With rev-vdW-DF2, we obtain for the reaction Ru(C6H6)* + O* → Ru* + cyclo[CH(O)CHCHCHCHCH]* on Ru(10-15) (remark: the saddle is only one stage's, and another may be higher; DFT didn't follow the whole path) a dTS(Ru-C), breaking bond of 2.20 angstrom, a C···O distance in the TS geometry (bond making) of 1.74 angstrom, a modulus of the imaginary harmonic frequency of the transition structure on a rigid slab of 410 cm^-1, a Bader charge on the adsorbate in the transition state (net) of -0.96 e and a ZPE difference between transition state and initial state of -0.04 eV.